First-principles data

PBE gives Na3AuCd2S2 (space group R-3m) an E_form of -0.70 eV/atom.
r²SCAN+rVV10 gives BaAl2TeBr6 (space group P1, #1) an E_form of -1.51 eV/atom.
r²SCAN+rVV10 predicts that Ba2Cu2I (space group P-6m2) has an E_form of -0.67 eV/atom.
r2SCAN predicts that BaIn8 (space group P4/mmm) has an E_form of -0.21 eV/atom.
HSE06 predicts that NaLiS (space group P4/nmm, #129) has an E_form of -1.32 eV/atom.
r2SCAN predicts that Ba2MgH6 (space group P-3m1, #164) has an E_form of -0.57 eV/atom.
r²SCAN+rVV10 predicts that Ti2Sn (space group P6_3/mmc, #194) has an E_form of -0.40 eV/atom.
PBEsol gives Ba2YBiO6 (space group R-3, #148) an E_form of -2.52 eV/atom.